Computed values

According to r²SCAN, interstitial H near the interface of orthorhombic Hf0.5Zr0.5O2(100) on amorphous SiO2 (1.8 Å into the amorphous SiO2 from interface 1, bonded to 1 O at charge +1, bonded to 1 Si at charge -1) (remark: one site in one model; shallow levels aren't counted) has a stable charge state with the Fermi level at the VBM of orthorhombic Hf0.5Zr0.5O2 of 1 e and a favored charge state at EF = EC of orthorhombic Hf0.5Zr0.5O2 of -1 e.
At the HISS level, a single oxygen vacancy near the interface between (100)-oriented orthorhombic Hf0.5Zr0.5O2 and the amorphous Al2O3 beneath it (z = 4.2 Å into a-Al2O3 (z = 0 at interface 1), bonding neighbors: 3 Al) (remark: one site in one model; shallow levels aren't counted; a lower structure may be missing) shows a stable charge state with the Fermi level at the VBM of orthorhombic Hf0.5Zr0.5O2 of 2 e and a favored charge state at EF = EC of orthorhombic Hf0.5Zr0.5O2 of 0.00 e.